Computed values

compound, space group, system, method, result
Sr₂PtAs₂, Cmc2₁, "temperature: 600, bands: hse06, carriers: holes, doping: 19", phonons at Γ and the response to a field (r²SCAN+rVV10), εs (AMSET input) 19.4; effective POP energy 17 meV
PdSeS, P2₁2₁2₁, "temperature: 300, bands: hse06, carriers: electrons, doping: 19", phonons at Γ and the response to a field (r²SCAN+rVV10), εs (AMSET input) 14.0; effective POP energy 15 meV
Sc₅Pt₂Au₃PbSn₂Bi₂, Imm2, -, phonons at Γ and the response to a field (r²SCAN), εs (AMSET input) 24.1; effective POP energy 21 meV
wurtz-stannite Ag₂CdGeS₄, -, "temperature: 900, bands: hse06, carriers: holes, doping: 19", phonons at Γ and the response to a field (r²SCAN), εs (AMSET input) 9.2; effective POP energy 28 meV
wurtzite GaSb, P6₃mc, "temperature: 900, carriers: electrons, doping: 19", r2SCAN, εs (AMSET input) 15.4; effective POP energy 29 meV; longitudinal (P-wave) modulus fed into AMSET 99 GPa
Cu2SiTe3, Pnma, "temperature: 900, bands: hse06, carriers: holes, doping: 19", phonons at Γ and the response to a field (r²SCAN), εs (AMSET input) 14.2; effective POP energy 26 meV
AgZn2AlTe4, I-42m, "temperature: 900, bands: hse06, carriers: electrons, doping: 19", phonons at Γ and the response to a field (r²SCAN), εs (AMSET input) 10.2; effective POP energy 25 meV
MgGa₂SiAs₄, I4̄2m, -, phonons at Γ and the response to a field (r²SCAN), εs (AMSET input) 12.5; effective POP energy 36 meV